Computed values

formula, case, functional, remark, "Gibbs energy of the fourth intermediate relative to the separated reactants (adduct, 25 °C) [kJ/mol]", "Gibbs energy of the fifth transition state relative to the separated reactants (B-N breaks, 25 °C) [kJ/mol]", Gibbs energy of the product complex relative to the separated reactants (25 °C) [kJ/mol]
"cleavage of the boron–nitrogen bond of B(NH₂)(OH)-NHB(NH₂)₂, a cluster model of BN, by water in aqueous solution", "microsolvated by 3 additional waters, in pure water, associative channel", ωB97M-V/SMD//B3LYP-D4, this method missed its lab check, 26.7, 40.6, -6.2